Task: estimate the PBEsol result for NbWCrN3 (space group P3m1).
Answer: DOS near E_F (about ±0.4 eV) 0.531 states/eV per atom

Q: What does PBEsol give for GaAl2 (space group C2/c, #15)?
A: The DOS near E_F (about ±0.4 eV) is 0.415 states/eV per atom.

Q: What does HSE06 give for the (010) surface plane of tin monosulfide (space group Pnma, #62) (6.0 Å slab)?
A: The VBM depth below vacuum is 5.19 eV.
When SnS (Pnma) is measured, the ionisation energy is 4.71 eV (single crystal, 300 K, XPS).

Task: estimate the PBE result for the (11-20) surface plane of GaAlN2 (space group P3m1, #156) (6.3 Å slab).
Answer: calculated bandgap energy 2.31 eV

Task: estimate the PBE+D3(BJ) result for S substituting for Br in SiPBr (space group Ima2) (1 in 10).
Answer: net magnetic moment of the simulation cell (spin only) 1 Bohr magnetons and largest atomic spin magnetic moment 0.201 Bohr magnetons

Q: What does PBEsol+D3 give for neutral Se on the S site (Se_S) in Al4TeSe2S (space group P3m1, #156) (vs. pure elements, 32 atoms/cell) (remark: doubtful: it includes the strain energy of another functional's geometry)?
A: The energy of formation is 0.36 eV.

Task: estimate the PBEsol result for HfNb2CN2 (space group Imm2).
Answer: DOS near E_F (about ±0.2 eV) 0.309 states/eV per atom

Task: estimate the PBE0@PBE result for the (100) surface plane of Cd2SeTe (space group Pmn2_1, #31) (8.9 Å slab).
Answer: calculated E_g^dir 2.940 eV

Task: estimate the PET-OMat-S (machine-learned potential) result for the (111) surface plane of CaF2-type cobalt disilicide (9.2 Å slab).
Answer: surface energy γ 1.29 J/m2

Task: estimate the PBEsol result for Ti2Zn5Rh (space group I4/mmm, #139) (remark: doubtful: the cell and its end members may not have kept one structure).
Answer: mixing energy relative to TiRh3 and TiZn3 in the Pm-3m structure 18.69 meV atom⁻¹

Q: What does r²SCAN give for a neutral C vacancy (V_C) in Ti3CN2 (space group P-3m1, #164) (supercell of 24 atoms)?
A: The DOS near E_F (about ±0.4 eV) is 0.374 states/eV per atom.

Q: What does SCAN give for a neutral S vacancy (next to 3 Pt) in SnPtS2Se2 (space group P3m1) (24-atom cell, from the pure elements) (remark: doubtful: it includes the strain energy of another functional's geometry)?
A: The energy of formation is 2.28 eV.

Q: What does LDA give for the (110) surface plane of L10 NiPt (space group P4/mmm, #123) (3.8 Å slab)?
A: The total magnetic moment per atom is 0.48 μB/atom.

Q: What does rSCAN give for the (010) surface plane of SnGeSTe (space group Cm, #8) (8.4 Å slab)?
A: The electron affinity χ is 3.98 eV.

Q: What does PET-OMat-S (machine-learned potential) give for the (110) surface plane of GdYN2 (space group P4/mmm, #123) (4.9 Å slab)?
A: The surface energy γ is 0.82 J/m2.

Q: What does PBE+D3(BJ) give for InGaS2 (space group P-3m1)?
A: The calculated E_g^dir is 1.014 eV.

Task: estimate the PBEsol result for Ge2STe (space group Cm, #8).
Answer: unit-cell parameter a 7.141 Å, length of lattice vector b 3.979 Å and cell length c 13.09 Å

Task: estimate the SevenNet-l3i5 (machine-learned potential) result for a neutral Ni vacancy (V_Ni) in L12-ordered Pt3Ni (32-atom cell, Pt-rich growth conditions).
Answer: energy of formation 0.53 eV

Q: What does PBE give for the (010) surface of SnGeSb2Te5 (space group Cm) (9.3 Å film)?
A: The surface energy γ is 0.18 J/m2.

Task: estimate the PBE+D3(BJ) result for a sheet of In2GaS4 (space group P3m1) (1 layer).
Answer: enthalpy of formation -0.56 eV atom⁻¹

Q: What does r²SCAN give for the (100) surface plane of LaCuSbO (space group P4/nmm, #129) (8.2 Å slab)?
A: The DOS near E_F (about ±0.2 eV) is 0.333 states/eV per atom.

Q: What does HSE06@PBE give for zinc-blende boron arsenide?
A: The calculated widest gap in the density of states around E_F is 1.834 eV and the calculated occupied-unoccupied gap is 1.834 eV.
As measured, it has a band gap of 1.8 eV (approximate value).

Task: estimate the PBE result for TiZrSnSiO8 (space group P-1, #2).
Answer: average distance between Zr and its 6 nearest neighbours 2.094 Å

Q: What does HSE06 give for TiCl4 (space group P2/c)?
A: The calculated bandgap energy is 3.62 eV.